Computed values

SrZn2N2 in P-3m1 | GGA-PBEsol (remark: doubtful) | mean electronic relative permittivity 10.27 | long-wavelength refractive index (mean over directions) 3.205
cesium hexafluoroiodate(V) in R-3 | GGA-PBEsol | mean electronic relative permittivity 2.350 | long-wavelength refractive index (mean over directions) 1.533 | birefringence (extraordinary less ordinary index) 0.023
sodium carbodiimide in C2/m | LDA | mean electronic relative permittivity 2.796 | long-wavelength refractive index (mean over directions) 1.672
LaYTa2O8 in P2, +1.2% biaxial strain in the (001) plane | r²SCAN+D3(BJ) | mean electronic relative permittivity 4.307 | long-wavelength refractive index (mean over directions) 2.075
ScInS3 in R3c | r²SCAN+D3(BJ)-ATM | mean electronic relative permittivity 7.673 | long-wavelength refractive index (mean over directions) 2.770 | birefringence (extraordinary less ordinary index) -0.020
SrCu2SiS4 in I-42m, (001) biaxial strain, ε∥ = +3.6%, ε⊥ = 0 | SOGGA | mean electronic relative permittivity 7.073 | long-wavelength refractive index (mean over directions) 2.660
lithium gallium diselenide in P-4m2 | GGA-PBEsol (remark: doubtful) | mean electronic relative permittivity 6.207 | long-wavelength refractive index (mean over directions) 2.491
MgBeGe2P4 in I-4, (001)-plane biaxial strain: -3.6% | GGA-PBEsol (remark: doubtful) | mean electronic relative permittivity 10.90 | long-wavelength refractive index (mean over directions) 3.302
BaSrPt2O6 in Amm2 | r²SCAN (remark: doubtful) | mean electronic relative permittivity 7.051 | long-wavelength refractive index (mean over directions) 2.655
wurtz-stannite CZSiS, uniaxial [001] strain of +2.25% | r²SCAN+D3(BJ)-ATM | mean electronic relative permittivity 6.716 | long-wavelength refractive index (mean over directions) 2.592
YPdP in F-43m | GGA-PBEsol (remark: doubtful) | mean electronic relative permittivity 16.22 | mean lattice thermal conductivity at 300 K 4.663 W/(m K) | mean lattice thermal conductivity at 300 K with a single isotope of each element 4.695 W/(m K) | long-wavelength refractive index (mean over directions) 4.027
H2AsPZrO6 in P3 | LDA | mean electronic relative permittivity 3.503 | long-wavelength refractive index (mean over directions) 1.872 | birefringence (extraordinary less ordinary index) -0.114
Bi2TaNbO8 in P2 | AM05 | mean electronic relative permittivity 6.598 | long-wavelength refractive index (mean over directions) 2.569
Mg2Cd2SeS3 in P1 | GGA-PBEsol | mean electronic relative permittivity 5.707 | long-wavelength refractive index (mean over directions) 2.389
CsRbAgSb in Ama2, (001)-plane biaxial strain: +3% | GGA-PBEsol (remark: doubtful) | mean electronic relative permittivity 6.916 | long-wavelength refractive index (mean over directions) 2.630
KInSi2O6 in C2/c | r²SCAN | mean electronic relative permittivity 2.927 | long-wavelength refractive index (mean over directions) 1.711